Within MACE-MPA-0 (machine-learned potential), a neutral Ge monovacancy (V_Ge) in In₂Ge₂O₇ in Fd3̄m (44-atom cell, from the pure elements) is found to have a defect formation energy of 10.26 eV.
A neutral Al monovacancy (V_Al) (6-fold site) in intermetallic Cu₂Al₃ in P3̄m1 (45-atom cell, Al-rich) was studied in PET-OMat-S (machine-learned potential), where its defect formation energy equals 0.40 eV.
Within PBEsol, a neutral Zn monovacancy (V_Zn) in cadmium zinc tin oxide CdZnSn₂O₆ in R3 (40-atom cell, from the pure elements) is found to have a defect formation energy of 6.20 eV.
Within PET-OMat-S+D3(BJ) (machine-learned potential), a neutral Ga monovacancy (V_Ga) (site 4 of 4) in Ga₂SeS in P3̄m1 (48-atom cell, from the pure elements) is found to have a defect formation energy of 2.59 eV.